We ran HSE on a beryllium–manganese defect pair (Be_Ga–Mn_Ga) in wurtzite GaN (charge +1, spin 1, about Cs symmetry, nucleus: Ga with 4 N at 1.93 to 2.02 Å, 3.2 Å from the atom with the most spin, mean of 2 alike) and found that its ⁶⁹Ga quadrupole coupling constant is 23.0 MHz, its EFG asymmetry (Vxx − Vyy)/Vzz is 0.20, its ∫(ρ↑ − ρ↓) dV over the atom's Voronoi cell is 0.007 electrons, its PAW-sphere s spin population of the atom is 0.003 electrons and its PAW-sphere p spin population of the atom is 0.005 electrons.